Calculations on B2RhRuSr (I-4m2) with r2SCAN yield a Sr 4d partial density of states at the Fermi level per eV per Sr atom of 0.30, a Ru 4d partial density of states at the Fermi level per eV per Ru atom of 0.47, a Rh 4d partial density of states at the Fermi level per eV per Rh atom of 0.29 and a B 2p partial density of states at the Fermi level per eV per B atom of 0.22.